Simulation summary

| formula | symmetry | case | functional | remark | result |
|---|---|---|---|---|---|
| Ag3Pd | Pm-3m | - | PBE | - | electronic density of states near the Fermi level (within about 0.4 eV) 0.273 states/eV per atom; frequency of the highest optical mode at Γ in the computed cell 171.0 cm-1; mixing energy relative to Ag and Pd in the Fm-3m structure -53.07 meV per atom |
| ordered MoS0.5Se1.5 | Cm | two-dimensional crystal, 3 ML | optB88-vdW | doubtful | ionisation energy 4.69 eV |